intermetallic Fe₂RuZn [#225]
functional: DFT (LDA)
density of states within about 0.2 eV of the Fermi level: 1.371 states/eV per atom
mean Fermi velocity: 1.739 10⁵ m/s
spin polarisation near the Fermi level: -30.13 %
largest spin moment on one atom: 2.310 μB

wurtzite SiC, +0.75% biaxial strain in the (0001) plane
functional: DFT-PBE
energy relative to the unstrained cell: 2.074 meV/atom
mean in-plane stress, positive in tension: 4.260 GPa

Ga₄AlPAs₄ [#160], +2% biaxial strain in the (0001) plane, other dimensions held
functional: DFT-PBEsol
mean distance to the nearest neighbour: 2.448 Å
shortest distance from P to its first shell of neighbours: 2.373 Å
longest distance from P to its first shell of neighbours: 2.449 Å

AlB₃N₄ [#25], at 4.5 GPa
functional: GLLB-SC
theoretical smallest direct gap: 4.993 eV